When C_Si + H near the SiO2/Si(001) interface (model 3) (d_int = 3.6 Å (in Si, from interface #1)) is calculated with TASK (remark: one site in one model; shallow levels aren't counted), the stable charge state q for EF = EV (Si) is 0.00 e and the stable charge state at the Si CBM is -1 e.

When Si-site P complexed with H in the vicinity of the Si(001)–Si3N4 interface (d_int = 9.3 Å (in Si, from interface #1)) is calculated with r²SCAN (remark: one site in one model; shallow levels aren't counted; the passivant doesn't stay bonded at the defect; its depth differs with its charge), the stable charge state q for EF = EV (Si) is 1 e and the stable charge state at the Si CBM is 0.00 e.

When H_i close to the Si(001)–HfSiO4 boundary (0.6 Å into the Si from interface 1, the upper (001) face of Si against HfSiO4, bonded to 1 O at charge +1, bonded to 2 Hf at charge -1) is calculated with TASK (remark: one site in one model; shallow levels aren't counted; its depth differs with its charge), the stable charge state q for EF = EV (Si) is 1 e and the stable charge state at the Si CBM is -1 e.